DFT results

[HSE06 hybrid DFT] Al substituting for Ga, with H added, near the a-Al2O3/a-InGaZnO4 interface, z = 2.6 Å into amorphous InGaZnO4, with z = 0 at interface 2 (remark: one site in one model; not checked against measurements): ΔE of the passivation reaction with H2 molecules as reference, E_F = midgap of a-InGaZnO4 (ΔE < 0 exothermic) = -2.17 eV